First-principles data

Compound & Symmetry & Case & Method & Remark & Result \\
\hline
monoclinic HfO2 & P21/c & Ni on Hf's site, charge -1, spin 1/2, about C1 symmetry, nucleus: Ni with 6 O at 1.86 to 2.22 Å, part of the defect and with the most spin & PBEsol on HSE06 geometries & not checked against measurements; the ground state is unsure & quadrupole coupling eQVzz/h of ⁶¹Ni -37.2 MHz \\
α-Al2O3 & R-3c & P on O's site, neutral, 1 unpaired electron, averaged over directions & r2SCAN + T-matrix and Boltzmann transport & this method missed its lab check; leaves out scattering by the defect's spin or reorientation & threshold defect concentration (lowering the lattice thermal conductivity at 300 K by 10%) 2.8e+19 cm⁻³; threshold defect concentration (lowering the lattice thermal conductivity at 300 K by 50%) 4.4e+20 cm⁻³ \\